First-principles data

Q: What does GGA-PBEsol give for Ni3PdC (Pm-3m)?
A: The density of states within about 0.2 eV of the Fermi level is 1.249 states/eV per atom.